Crystal	Space group	Case	Functional	Remark	Result
Fe3 Ga1 Ge2 Hf3	P-62m	-	r²SCAN	-	maximum atomic magnetic moment μ_max 2.34 μB; magnetic polarization J 0.00 T; abs(P(E_F)) 0.00 %; ferromagnetic stabilization energy relative to the lowest competing magnetic order -62 meV per magnetic atom
O3 Sc1 Sr2	I4mm	-	r²SCAN	-	density 4.18 g/cm^3; signed distance to the hull of all other phases (positive above) 69 meV per atom; cohesive energy 5.74 eV atom⁻¹; D(E_F) 0.05 per eV per atom
Mg1 O4 Si1 V1	Imma	-	r2SCAN+U	-	density 4.10 g/cm^3; signed distance to the hull of all other phases (positive above) 32 meV per atom
Ge1 O4 Tc1	Cmmm	-	r²SCAN	-	net magnetic moment μ 0.0 μB per atom
CuGa3O5	P63/mmc	-	r²SCAN	-	net magnetic moment μ 0.0 μB per atom
Cr4 Cu1 S8 Sc1	F-43m	(100) surface	r²SCAN	may be polar	surface energy 0.6 J/m2
Cu3 Ru3 Ti4	P2/m	-	r²SCAN	-	volume per atom 14 A^3/atom
Fe8 Nb3 Zr1	P-4m2	(110) surface	r²SCAN	-	WF 4.0 eV
La8 Li3 Mn2 O24 Sb3	P-1	-	r2SCAN+U	-	volume per atom 13 A^3/atom
ZrRu2O7	Pnna	-	r2SCAN+rVV10	-	volume per atom 11 A^3/atom
C2 Cr2 P1 Ta1	P63/mmc	-	r²SCAN	-	net magnetic moment μ 0.7 μB per atom
Fe1 Li1 Se2	I-42d	-	r2SCAN+rVV10	-	bulk modulus K 39 GPa
La2Zn2BN3	Immm	-	r²SCAN	-	E_f -1.0 eV atom⁻¹
Cd3 Fe2 Li5 Mn2 Rb7 Se14	F222	-	r2SCAN+rVV10	-	volume per atom 26 A^3/atom
Co3Ni	Pm-3m	-	PBEsol+DMFT at 600 K with a fixed double counting, paramagnetic	-	calculated paramagnetic-phase band gap from dynamical mean-field theory 0.0 eV; mass renormalisation factor within DMFT 2.34; γ_DMFT per f.u. 72.9 mJ/(mol K²); largest instantaneous local magnetic moment along one axis from DMFT 1.64 μB; maximum persistent local moment μ_loc (one Cartesian component, paramagnetic DMFT) 0.88 μB
Al2 N3 Zr1	Cmc21	-	r²SCAN	-	density 4.44 g/cm^3; signed distance to the hull of all other phases (positive above) 274 meV per atom; cohesive energy 6.00 eV atom⁻¹; D(E_F) 0.22 per eV per atom
Co1 Pb4 Pd5 S2 Se2	P-1	-	r²SCAN	-	density 9.29 g/cm^3; cohesive energy 3.82 eV atom⁻¹; D(E_F) 0.196 per eV per atom
NiCoSnS4	Pnma	-	r2SCAN+rVV10	-	volume per atom 16 A^3/atom
Mo1 O6 Zn3	C2	-	HSE06	-	calculated band gap 3.2 eV
Ni2 O9 W2	Cmc21	-	r2SCAN+U	-	maximum atomic magnetic moment μ_max 1.86 μB; magnetic polarization J 0.00 T; ferromagnetic stabilization energy relative to the lowest competing magnetic order -87 meV per magnetic atom
Ag1 Cu2 Ir1	P4/mmm	-	r²SCAN	-	density 12.97 g/cm^3; signed distance to the hull of all other phases (positive above) 169 meV per atom; cohesive energy 4.28 eV atom⁻¹; D(E_F) 0.71 per eV per atom
Mn8Co16Si7As	Fm-3m	-	r²SCAN	-	net magnetic moment μ 1.3 μB per atom
C1 V3 Zr3	Fd-3m	-	PBEsol	-	E_f -0.2 eV atom⁻¹
MnCoB	Pnma	(103) surface	r²SCAN	-	surface energy 2.6 J/m2